DFT results

The (101) surface plane of L10 MnAl was studied in r2SCAN, where its γ_surf equals 1.61 J/m².
Within r2SCAN, Hf6W3Mo2Re6Zn [C2] is found to have a V/N of 17.4 Å³ per atom.